* OH-terminated amorphous HfO2 (6.7 OH nm⁻²), surface Hf atom (bonded to 5 O, and to O and Cl of the adsorbate; 3.0 Å below the adsorbate-free surface's top heavy atom) beside reacted SOCl2 (split into ClO2S (with O from the slab, on Hf) and Cl (on Hf)), adsorbed at a surface density of 0.84 × 10¹⁴ per cm²: HSE06 ΔSCF on r²SCAN+rVV10 geometries (remark: its lab check passed, but had no case like this; one small patch, and a learned potential made the glass; its calibration, in a metal, may not carry over; other products may be lower; less sure for a transition metal in a compound) Hf 4f7/2 binding energy (referenced to the vacuum level of the adsorbate-free surface, calibrated to one measured line) 21.10 eV
* (101) face of alpha-cristobalite SiO2 carrying 4.9 hydroxyls per square nanometre as single silanols, Hf atom (bonded to 4 F, and to 2 O of the surface) of intact adsorbed HfF4, adsorbed at a surface density of 0.61 × 10¹⁴ per cm²: PBEsol ΔSCF on r²SCAN+rVV10 geometries (remark: its lab check passed, but had no case like this; its calibration, in a metal, may not carry over; less sure for a transition metal in a compound) Hf 4f7/2 binding energy (referenced to the vacuum level of the adsorbate-free surface, calibrated to one measured line) 23.22 eV
* hydroxylated alpha-phase Al2O3 (0001) with 15.3 × 10¹⁴ bridging OH groups per cm², Hf atom (in Cl2Hf; bonded to 2 Cl, and to 4 O of the surface) of the adsorbed product of the step O-H* + O-HfCl3* → (O)2HfCl2* + HCl (earlier: HfCl4 binds at O-H and loses Cl as HCl), adsorbed at a surface density of 0.73 × 10¹⁴ per cm²: r²SCAN ΔSCF on r²SCAN+rVV10 geometries (remark: its lab check passed, but had no case like this; its calibration, in a metal, may not carry over; the product may have lower forms; less sure for a transition metal in a compound) Hf 4f7/2 binding energy (referenced to the vacuum level of the adsorbate-free surface, calibrated to one measured line) 20.55 eV
* MgO(100) (clean surface), Hf atom (bonded to 4 N, and to O of the surface) of intact adsorbed Hf(NMe2)4, adsorbed at a surface density of 0.71 × 10¹⁴ per cm²: r²SCAN ΔSCF on r²SCAN+rVV10 geometries (remark: its lab check passed, but had no case like this; its calibration, in a metal, may not carry over; less sure for a transition metal in a compound) Hf 4f7/2 binding energy (referenced to the vacuum level of the adsorbate-free surface, calibrated to one measured line) 20.06 eV